{"formula": "post-perovskite GeMgO₃", "sg": "Cmcm, orthorhombic", "case": "P_O (4-fold site), substitution level 1/18", "xc": "PBEsol", "remark": "doubtful", "net spin moment of the cell [μB]": 1, "largest spin moment on one atom [μB]": 0.360}
{"formula": "monoclinic Ti₃In₂Se₆ (titanium indium selenide)", "sg": "C2/m, monoclinic", "case": "titanium-site vanadium (site 2 of 2), substitution level 1/9", "xc": "HSE06", "net spin moment of the cell [μB]": 7.211, "largest spin moment on one atom [μB]": 2.344}
{"formula": "monoclinic PdSnSe₃ (palladium tin selenide)", "sg": "C2/m, monoclinic", "case": "V_Sn×, 30-site supercell, all Δμ = 0 relative to the elemental phases", "xc": "LDA", "remark": "doubtful: it includes the strain energy of another functional's geometry", "formation energy [eV]": 3.05}
{"formula": "Ag2CdSiSe3Te", "sg": "Cm", "case": "Cu substituting for Cd, 1 in 4", "xc": "r2SCAN", "lattice constant a [Å]": 8.420, "lattice constant b [Å]": 8.137, "lattice constant c [Å]": 7.420, "mean distance from the doped site to its 4 nearest neighbours [Å]": 2.504, "change in volume per atom [%]": -2.480}
{"formula": "orthorhombic C₂SiTi", "sg": "Pmc2₁, orthorhombic", "case": "(110) face, 11.4 Å thin film", "xc": "HSE06", "electron affinity [eV]": 3.11}
{"formula": "orthorhombic CeCo₂La₃N₂Ni₂", "sg": "Fmmm, orthorhombic", "xc": "r2SCAN", "net magnetic moment [μB per atom]": 0.29}
{"formula": "tetragonal Zr-Ag-Zn compound Zr₄AgZn", "sg": "P4/mmm, tetragonal", "xc": "PBEsol", "density of states within about 0.2 eV of the Fermi level [states/eV per atom]": 0.829, "shear modulus (Hill average) [GPa]": 39.52, "Young's modulus (Hill average) [GPa]": 105.9, "elastic constant C11 [GPa]": 158.5, "elastic constant C12 [GPa]": 68.18, "elastic constant C13 [GPa]": 102.6}
{"formula": "orthorhombic HgS₂TeZn₂", "sg": "Imm2, orthorhombic", "case": "(100) face, 4.0 Å thin film", "xc": "PET-MAD-S 1.6 (machine-learned potential)", "surface energy [J/m²]": 0.26}
{"formula": "hexagonal In-Bi compound InBi", "sg": "P6̄m2, hexagonal", "case": "(112̄0) face, 8.6 Å thin film", "xc": "HSE06", "work function [eV]": 4.17}
{"formula": "orthorhombic CGe₃Si₂Sn₂", "sg": "Cmm2, orthorhombic", "case": "P_C (next to 4 Sn), P doping level: 16.7%", "xc": "PBEsol+D3", "density of states within about 0.4 eV of the Fermi level [states/eV per atom]": 0.092}
{"formula": "tetragonal In₃NSb₂", "sg": "I4̄m2, tetragonal", "case": "V_In× (next to 2 N), 30-atom supercell", "xc": "LDA", "density of states within about 0.4 eV of the Fermi level [states/eV per atom]": 0.316}
{"formula": "orthorhombic Ru-Pd-Ga-Al compound RuPdGaAl", "sg": "Pmmm, orthorhombic", "case": "Ru_Pd×, 32-atom supercell", "xc": "r2SCAN+rVV10", "density of states within about 0.4 eV of the Fermi level [states/eV per atom]": 0.203}
{"formula": "orthorhombic Ba₂WO₅ (barium tungsten oxide)", "sg": "Pnma, orthorhombic", "case": "tungsten-site vanadium, substitution level 1/4", "xc": "r2SCAN+D3(BJ)-ATM", "substitution energy [eV]": 1.95}
{"formula": "trigonal Mg-Sc-Ni compound MgScNi", "sg": "P31m, trigonal", "case": "Co_Ni (9-fold site), substitution level 1/9", "xc": "HSE12", "density of states within about 0.4 eV of the Fermi level [states/eV per atom]": 0.531}
{"formula": "tetragonal AsIn₅Sb₄", "sg": "I4̄, tetragonal", "xc": "r2SCAN+D4", "volume [Å³ per atom]": 33.4}
{"formula": "orthorhombic Cu₂O (copper oxide)", "sg": "Cmcm, orthorhombic", "xc": "r2SCAN+D4", "formation energy [eV per atom]": -0.39, "expt.": "Cu2O (cubic, Pn-3m): formation enthalpy -166.7 kJ/mol (298 K)"}